Q: What does r2SCAN+rVV10 give for a free-standing (001) film of 6 cation layers cut from polar orthorhombic (Pca21) ZrO2 (polar axis c, with 1 × (O²⁻ added on the positive face and O²⁻ taken off on the negative face) per 27 Å² cell, faces named by its polarization as cut) (remark: not checked against measurements)?
A: The parent bulk phase energy with the monoclinic (P21/c) bulk set to zero is 34.8 meV per cation.

Task: estimate the r2SCAN+rVV10 result for an unsupported 7-cation-layer (011) slab cleaved from ferroelectric o-HfO2 (Pca21) (polar axis: c, adsorbates: none) (remark: not checked against measurements).
Answer: parent bulk phase energy with the monoclinic (P21/c) bulk set to zero 44.8 meV per cation

Task: estimate the r2SCAN on r2SCAN+rVV10 geometries result for a free-standing (110) slab of tetragonal (P42/nmc) Hf0.5Zr0.5O2 with 6 cation layers (indexed with a = 3.6 Å, b = 3.6 Å, c = 5.2 Å, Hf and Zr on alternating planes, each surface with 2 × (2 F in place of one O) per 26 Å²) (remark: not checked against measurements).
Answer: parent bulk phase energy with the monoclinic (P21/c) bulk set to zero 114.1 meV per cation